[r²SCAN on r²SCAN+rVV10 geometries] bare (100)-oriented copper surface, surface Cu atom (bonded to H and 8 Cu, and to Si of the adsorbate; 0.1 Å above the adsorbate-free surface's top heavy atom; one of 3 alike) beside reacted SiH3(NiPr2) (split into C6H16NSi (on Cu) and H (on Cu)), adsorbed at a surface density of 0.99 × 10¹⁴ per cm² (remark: other products may be lower): net Bader charge of the copper atom in the ground state = 0.06 e, atoms-in-molecules (AIM) charge on Cu with the core vacancy present and its charge counted = 0.56 e, initial-state Cu 2p3/2 CLS range over like atoms (max − min) = 0.30 eV